Computed values

Compound, Symmetry, System, Functional, Remark, Result
BaSrZr2O6, Imm2, -, DFT-PBEsol, -, mean electron mass 0.63 m_e
CuZnO2, P-4m2, -, SevenNet-l3i5 (machine-learned potential), -, volume 12.1 Å³/atom
InAuP2, P-4m2, -, revTPSS, -, volume 21.8 Å³/atom
Mn3TeO6, R-3, -1.5% biaxial strain in the (11-20) plane, PET-OMat-S (machine-learned potential), not the ground state, "energy relative to the unstrained cell 3.465 meV/atom; mean in-plane stress, positive in tension -2.945 GPa"
GaTe (gallium telluride), -, "isolated sheet, in-plane uniaxial ε = +6%, ⊥ shortest lattice translation", HSE06@PBE, -, calculated smallest direct gap 1.748 eV
Cd2TiSnO6, R3, +0.8% biaxial strain in the (0001) plane, PET-MAD-S 1.6 (machine-learned potential), -, "energy relative to the unstrained cell 1.553 meV/atom; mean in-plane stress, positive in tension 2.545 GPa"
Cd2ZnSeTe2, P3m1, -, Stillinger-Weber (force field), -, shear modulus (Hill average) 21.34 GPa; Young's modulus (Hill average) 55.86 GPa; elastic constant C11 82.15 GPa; elastic constant C12 35.41 GPa; elastic constant C13 31.09 GPa; elastic constant C33 79.56 GPa
Y4Al4Ge3Si, Amm2, (001)-plane biaxial strain: +2%, DFT-PBEsol, -, longest distance from Ge to its first shell of neighbours 3.067 Å; strain normal to the (001) plane -1.260 %
ZrTi3O8, Cm, at 20 GPa, rVV10, -, calculated smallest direct gap 2.457 eV
CsAu3O2, P-3m1, -, hybrid DFT (HSE06), -, calculated smallest direct gap 3.169 eV
AuBS2, I-42d, -, rSCAN, -, mean electron mass 0.22 m_e
SnGeSe2, R-3m, "+1.5% uniaxial strain along [1-100], other dimensions held", DFT-PBE, -, mean distance to the nearest neighbour 2.906 Å; shortest distance from Sn to its first shell of neighbours 3.010 Å; longest distance from Sn to its first shell of neighbours 3.030 Å
InAsAlN3, P21, -, DFT-PBEsol, -, density 5.518 g/cm³; mean distance to the nearest neighbour 1.911 Å; lattice constant a 5.452 Å; lattice constant b 5.886 Å; lattice constant c 5.561 Å; β of the conventional cell 119.2 °
SrZnTaO4, I4mm, -, optB86b-vdW, -, calculated band gap 0.00 eV
NaLiY2Se4, Cm, on the lattice of NaLiY2S4, DFT (r2SCAN), -, mean electron mass 0.39 m_e
MnBiSbTe4, -, isolated sheet, DFT-PBE, -, ionization energy 4.62 eV